According to r2SCAN meta-GGA, a pair made of S incorporated on the C sublattice and Sc incorporated on the Si sublattice in 4H-SiC (P63mc, no. 186) (4H polytype, charge +1, on the C site with 4 Si at 1.89 Å and the Si site with 4 C at 1.88 to 1.89 Å, atom: C with 3 Si at 1.82 to 1.85 Å and 1 Sc at 2.07 Å, 2.1 Å from the defect) has a ground-state q_Bader(C) of -2.61 e and a Bader charge difference Δq of C (defective minus pristine crystal) of 0.12 e.
At the r2SCAN on r2SCAN+rVV10 geometries level, a C atom (bonded to 2 H and 2 C; one of 2 alike) of intact adsorbed BuSH on clean anatase TiO2(101) (adsorbed at an areal density of 0.86/nm²) shows a Bader atomic charge q(C) in the electronic ground state of 0.05 e, a Bader atomic charge q(C) in the core-hole final state, hole charge counted of -1.07 e, a Bader electrons gained by the adsorbate upon core-hole creation (overestimates the charge transfer) of 0.10 and a difference between the highest and lowest initial-state C 1s shifts of like atoms of 0.17 eV.
At the r2SCAN on r2SCAN+rVV10 geometries level, a C atom (bonded to N and 3 C; one of 2 alike) of intact adsorbed SiH2(NHtBu)2 on pristine C54 TiSi2(001) (adsorbed at an areal density of 0.64/nm²) (remark: the thin slab distorts; the surface is metastable, as it has a lower form; at best metastable, as a reacted form is lower) shows a Bader atomic charge q(C) in the electronic ground state of 0.46 e and a difference between the highest and lowest initial-state C 1s shifts of like atoms of 0.33 eV.
At the r2SCAN on r2SCAN+rVV10 geometries level, a C atom (in CH3; bonded to 3 H, and to Al of the surface) of the adsorbed product of the step AlMe3 → AlMe2* + Me* on Al(111) (clean surface) (adsorbed at an areal density of 0.91/nm²) (remark: the product may have lower forms) shows a Bader atomic charge q(C) in the electronic ground state of -0.67 e, a Bader atomic charge q(C) in the core-hole final state, hole charge counted of -1.37 e and a Bader electrons gained by the adsorbate upon core-hole creation (overestimates the charge transfer) of 0.49.
At the r2SCAN on r2SCAN+rVV10 geometries level, a C atom (in C3H9Si; bonded to 3 H and Si; one of 3 alike) of the adsorbed product of the step SiMe3(NMe2) → SiMe3* + NMe2* on clean α-quartz SiO2(0001), reconstructed with Si–O–Si bridges (adsorbed at an areal density of 0.70/nm²) (remark: the product may have lower forms) shows a Bader atomic charge q(C) in the electronic ground state of -0.78 e, a Bader atomic charge q(C) in the core-hole final state, hole charge counted of -1.41 e, a Bader electrons gained by the adsorbate upon core-hole creation (overestimates the charge transfer) of 0.08 and a difference between the highest and lowest initial-state C 1s shifts of like atoms of 0.09 eV.
According to r2SCAN on r2SCAN+rVV10 geometries, a C atom (in C12H30HfN3; bonded to 2 H, N and C; one of 6 alike) of reacted Hf(NEt2)4 (split into C12H30HfN3 (on O) and C4H10N (on Mo)) on Mo(110)-(2×1) with 0.5 ML of O in threefold hollow sites (adsorbed at an areal density of 0.55/nm²) (remark: other products may be lower) has a Bader atomic charge q(C) in the electronic ground state of 0.43 e, a Bader atomic charge q(C) in the core-hole final state, hole charge counted of -0.72 e, a Bader electrons gained by the adsorbate upon core-hole creation (overestimates the charge transfer) of 0.39 and a difference between the highest and lowest initial-state C 1s shifts of like atoms of 0.47 eV.
According to r2SCAN on r2SCAN+rVV10 geometries, a C atom (bonded to H, N and 2 C; one of 2 alike) of intact adsorbed (di-sec-butylamino)silane on Cu(111) (clean surface) (adsorbed at an areal density of 1.14/nm²) (remark: the hole is probably overscreened in this small cell) has a Bader atomic charge q(C) in the core-hole final state, hole charge counted of -0.71 e and a Bader electrons gained by the adsorbate upon core-hole creation (overestimates the charge transfer) of 0.53.
According to r2SCAN on r2SCAN+rVV10 geometries, a C atom (bonded to 3 C) of intact adsorbed (1,5-cyclooctadiene)(ethylcyclopentadienyl)iridium on Ir(111) (clean surface) (adsorbed at an areal density of 0.63/nm²) (remark: partly dissociated, with a bond stretched by over 18%; a charge-transfer final state, so the main line may lie higher) has a Bader atomic charge q(C) in the core-hole final state, hole charge counted of -1.19 e and a Bader electrons gained by the adsorbate upon core-hole creation (overestimates the charge transfer) of 0.87.